DFT results

orthorhombic Cd2SnO4 by AK13 => calculated band gap 1.73 eV
Ti2Pt2PbSi (#115) by vdW-DF-C09 => calculated band gap 0.81 eV
MgZn4Se3Te2 (#8) by SCAN+rVV10 => calculated band gap 1.54 eV
Sn5CdSe6 (#12), at the lattice parameters of Sn5GeSe6 by HSE06 => calculated band gap 0.31 eV
2H-NbSe2 by rVV10 => calculated band gap 0.00 eV [lab value: band gap 0 eV (2H, a metal, no gap)]
Pb4CdSnTe6 (#164) by N12 => calculated band gap 0.50 eV
TiVMo2O6 (#146), +2.4% (0001) biaxial strain by GGA-PBEsol (remark: doubtful: it relaxed to a cell whose proportions differ from the given one's by over 8%) => calculated band gap 0.00 eV
ZnBiO2I (#107) by DD-r²SCANH => calculated band gap 2.91 eV
Ca3Mg3Ag2Au4 (Cm) by HSE06 => calculated band gap 0.00 eV
CsNaHgS2 (#119) by HSE06 => calculated band gap 1.82 eV
Ag2TlInI4 (#10), at the lattice parameters of Na2TlInI4 by r²SCAN+rVV10 => calculated band gap 2.11 eV
KCO3 (#167) by HSE06 => calculated band gap 0.00 eV
SnSTe (#187), at the lattice parameters of TiSTe by GGA-PBEsol => calculated band gap 0.00 eV
Sc2InN3 (#164), ε_[0001] = +0.5%, uniaxial by HSE06 => calculated band gap 2.09 eV
AgCu2AuSn2 (#107) by LDA => calculated band gap 0.00 eV
MgZnNa2F6 (#225) by DD-PBE0 => calculated band gap 11.26 eV